Simulation summary

We ran r2SCAN meta-GGA on a Ga atom (neighbours O at 1.83, 1.86 and 1.89 Å; H at 1.54 Å; nearest metal Ga at 3.06 Å; 1.54 Å from the defect) at interstitial H (charge -1; as H on metal; nearest metals Ga at 1.5 Å and In at 3.3 Å) in reduced-density amorphous InGaZnO4 (ρ = 4.75 g cm⁻³) (remark: not checked against measurements; a learned potential made the glass; usually not the lowest form at this charge; without the cell's charged background, about 0.2 eV higher per unit of positive charge; with the core hole its sign may differ) and found that its initial-state Ga 1s core-level binding energy shift relative to the Ga average in the defect-free film is -0.21 eV and its initial-state chemical shift of the Ga 1s XPS binding energy from the same atom's defect-free value is -0.45 eV.